Compound; Space group; System; Method; Remark; Result
Mo2CrNbC2N2; P-3m1; -; DFT-PBEsol; -; electronic DOS in a window of about ±0.4 eV centered on the Fermi energy 0.401 states/eV per atom
RhMnNi2Se8 (rhodium manganese nickel selenide); C2/m; -; rVV10; not the ground state; "electronic DOS in a window of about ±0.4 eV centered on the Fermi energy 0.485 states/eV per atom; electron spin polarization in an energy window around E_F -7.48 %; largest single-site spin moment (m_max) 2.845 Bohr magnetons"
Pt-Al compound Pt2Al; Pnma; +1.5% (100) biaxial strain; DFT (LDA); -; electronic DOS in a window of about ±0.4 eV centered on the Fermi energy 0.375 states/eV per atom
YZrTiNi9; R3m; +2% biaxial strain in the (0001) plane; DFT-PBEsol; -; "electronic DOS in a window of about ±0.4 eV centered on the Fermi energy 1.102 states/eV per atom; energy difference ΔE with respect to the unstrained lattice 10.60 meV/atom; average of the two in-plane principal stresses (tension taken as positive) 6.297 GPa"